Computed values

r2SCAN+rVV10 gives an SnS-type monolayer of SnTe in its polar form (doped by two symmetric gates, carriers at 300 K, atoms held fixed) (remark: not checked against measurements; rough if the carriers fill a light pocket) an electron chemical potential referenced to the valence band maximum (VBM) at a hole density p<sub>2D</sub> = 10×10¹³ cm⁻² of -464 meV, an electron chemical potential referenced to the valence band maximum (VBM) at a hole density p<sub>2D</sub> = 3×10¹³ cm⁻² of -251 meV, an electron chemical potential referenced to the valence band maximum (VBM) at a hole density p<sub>2D</sub> = 1×10¹³ cm⁻² of -141 meV, a Fermi-level offset E<sub>F</sub> − E<sub>c</sub> at an n-type sheet carrier concentration of 1×10¹³ cm⁻² of 14 meV and a Fermi-level offset E<sub>F</sub> − E<sub>c</sub> at an n-type sheet carrier concentration of 3×10¹³ cm⁻² of 66 meV.

r2SCAN+rVV10 gives an SnS-type monolayer of SnS in its polar form (doped by two symmetric gates, carriers at 300 K, atoms held fixed) (remark: not checked against measurements; rough if the carriers fill a light pocket) an electron chemical potential referenced to the valence band maximum (VBM) at a hole density p<sub>2D</sub> = 10×10¹³ cm⁻² of -156 meV, an electron chemical potential referenced to the valence band maximum (VBM) at a hole density p<sub>2D</sub> = 3×10¹³ cm⁻² of -52 meV, an electron chemical potential referenced to the valence band maximum (VBM) at a hole density p<sub>2D</sub> = 1×10¹³ cm⁻² of -4 meV, a Fermi-level offset E<sub>F</sub> − E<sub>c</sub> at an n-type sheet carrier concentration of 1×10¹³ cm⁻² of 14 meV and a Fermi-level offset E<sub>F</sub> − E<sub>c</sub> at an n-type sheet carrier concentration of 3×10¹³ cm⁻² of 70 meV.